Computed values

We ran HSE06 on YAl2BN4 (space group No. 6) and found that its computed energy band gap is 3.13 eV.
Measurements on Sn (body-centred tetragonal, I41/amd) find a Young's modulus of 55 GPa. Measurements on Sn (tetragonal, I41/amd) find a shear modulus of 18 GPa (298 K). We ran LDA on Sn (space group P63/mmc) and found that its polycrystalline shear modulus in the Voigt-Reuss-Hill approximation is 27.80 GPa, its E_VRH is 69.40 GPa, its elastic constant C11 is 85.81 GPa, its elastic constant C12 is 29.09 GPa, its elastic constant C13 is 21.92 GPa and its elastic constant C33 is 96.42 GPa.
When PbLa3As3S (space group No. 187) is calculated with PBEsol, the lowest Γ-point phonon frequency excluding acoustic modes (imaginary reported as negative) is -97.04 cm-1.
We ran PBEsol on In5P3As2 (space group No. 160) (+0.5% [0001] uniaxial strain) and found that its energy difference ΔE with respect to the unstrained lattice is 0.190 meV per atom and its uniaxial stress (tension positive) is 0.482 GPa.